Simulation summary

crystal	symmetry	case	theory	result
Ca5Pd2Ge	Fmmm	-	r2SCAN	lattice parameter a 10.89 Å; b lattice parameter 10.94 Å; unit cell dimension c 14.26 Å
ordered SrHf0.5Ti0.5O3	C2/m	scandium-on-titanium substitution (ScTi), sublattice concentration 1/4	HSE06	theoretical E_gap (HOMO-LUMO) 0.000 eV